Computed values

We ran PBE0-D3(BJ)//ωB97X-D3(BJ) on the reactant adduct of the vapor-phase abstraction step SnCl2 + GeH3 → SnCl + GeH3Cl (doublet) (remark: not checked against measurements) and found that its H(298 K) − ΣH(free reactants, 298 K) is -85.2 kJ/mol.

We ran r²SCAN-D4//ωB97X-D3(BJ) on the post-reactive complex in the gas-phase reaction of ZrH2Cl2 with H2 to give ZrH3Cl and HCl (singlet) (remark: not checked against measurements) and found that its H(298 K) − ΣH(free reactants, 298 K) is 182.2 kJ/mol.

When the product complex of the gas-phase abstraction Rh(EtCp)(CO)2 + O → Rh(cyclo[C(CH2CH2)CHCHCHCH])(CO)2 + OH (triplet) is calculated with PBE0-D3(BJ)//ωB97X-D3(BJ) (remark: not checked against measurements), the H(298 K) − ΣH(free reactants, 298 K) is -79.0 kJ/mol.

When the reactant complex (RC) for the ligand-exchange reaction TaH3Br2 + SiH4 → TaH4Br + SiH3Br in the gas phase (singlet) is calculated with ωB97M-V//ωB97X-D3(BJ) (remark: not checked against measurements), the H(298 K) − ΣH(free reactants, 298 K) is -19.5 kJ/mol.

We ran PBE0-D3(BJ)//ωB97X-D3(BJ) on the reactant complex of the gas-phase reaction Mo(cyclo[CH2CHCHCHCHCHCH])(CO)2 + Si(NH2)(OSiH3)3 → MoH(NHSi(OSiH3)3)(cyclo[CH2CHCHCHCHCHCH])(CO)2 (singlet; second reactant: a molecular model of an amino group on oxide; surface modeled: silicon oxynitride) (remark: not checked against measurements) and found that its H(298 K) − ΣH(free reactants, 298 K) is -122.6 kJ/mol.

When an intermediate species in the vapor-phase ligand exchange of TiF4 with TiCl4 producing TiClF3 and TiCl3F (singlet, with both the old and the new bonds) is calculated with PW6B95-D3(BJ)//ωB97X-D3(BJ) (remark: not checked against measurements), the H(298 K) − ΣH(free reactants, 298 K) is -9.4 kJ/mol.

When the product complex (PC) for the ligand exchange MoO2Br2(g) + In(CH3)3(g) → MoO2(CH3)Br(g) + In(CH3)2Br(g) (singlet) is calculated with r²SCAN-D4//ωB97X-D3(BJ) (remark: not checked against measurements), the H(298 K) − ΣH(free reactants, 298 K) is -111.6 kJ/mol.

We ran PBE0-D3(BJ)//ωB97X-D3(BJ) on the reactant adduct in the vapor-phase protolysis step Ta(CH3)3Cl2 + N2H4 → Ta(NH2NH)(CH3)2Cl2 + CH4 (singlet) (remark: not checked against measurements) and found that its H(298 K) − ΣH(free reactants, 298 K) is -54.3 kJ/mol.

When a reaction intermediate along the gas-phase insertion pathway from RhCl3 and GeH2 to Rh(GeH2Cl)Cl2 (singlet, with both the old and the new bonds) is calculated with PW6B95-D3(BJ)//ωB97X-D3(BJ) (remark: not checked against measurements; a ground state's spin is unsure), the H(298 K) − ΣH(free reactants, 298 K) is -320.3 kJ/mol.

We ran r²SCAN-D4//ωB97X-D3(BJ) on an intermediate of the gas-phase oxidative addition NbCp(CO)3 + SiH2Cl2 → NbH(SiHCl2)Cp(CO)3 (singlet, with both the old and the new bonds) (remark: not checked against measurements) and found that its H(298 K) − ΣH(free reactants, 298 K) is -102.2 kJ/mol.

When the reactant complex of the gas-phase ligand exchange Hf(N(CH3)2)4 + SiH2I2 → Hf(N(CH3)2)3I + SiH2IN(CH3)2 (singlet) is calculated with PW6B95-D3(BJ)//ωB97X-D3(BJ) (remark: not checked against measurements), the H(298 K) − ΣH(free reactants, 298 K) is -53.8 kJ/mol.

When the reactant complex of the gas-phase oxidative addition Rh(hfac)(CO) + N2H4 → Rh(hfac)(NH2)2(CO) (singlet; hfac: hexafluoroacetylacetonate) is calculated with ωB97M-V//ωB97X-D3(BJ) (remark: not checked against measurements), the H(298 K) − ΣH(free reactants, 298 K) is -178.1 kJ/mol.

We ran ωB97M-V//ωB97X-D3(BJ) on an intermediate species in the vapor-phase ligand exchange of Hf(CH3)Cl3 with Al(CH3)3 producing Hf(CH3)2Cl2 and Al(CH3)2Cl (singlet, with both the old and the new bonds) (remark: not checked against measurements) and found that its H(298 K) − ΣH(free reactants, 298 K) is -61.9 kJ/mol.

When the reactant-side complex in the gas-phase protolytic ligand exchange SnCl4 + CH3CH(CH3)OH → Sn(CH3CH(CH3)O)Cl3 + HCl (singlet) is calculated with ωB97M-V//ωB97X-D3(BJ) (remark: not checked against measurements), the H(298 K) − ΣH(free reactants, 298 K) is -46.8 kJ/mol.

We ran ωB97M-V//ωB97X-D3(BJ) (ωB97X-V for some structures) on the product complex of the gas-phase abstraction Ni(acac)2 + NH2 → Ni(CH3C(O)CHC(CH2)O)(acac) + NH3 (quartet; acac: acetylacetonate) (remark: not checked against measurements; a ground state's spin is unsure) and found that its H(298 K) − ΣH(free reactants, 298 K) is -126.8 kJ/mol.

We ran PBE0-D3(BJ)//ωB97X-D3(BJ) on the product complex of the gas-phase abstraction Cu(acac)2 + O → Cu(CH3C(O)CHC(CH2)O)(acac) + OH (quartet; acac: acetylacetonate) (remark: not checked against measurements) and found that its H(298 K) − ΣH(free reactants, 298 K) is -77.6 kJ/mol.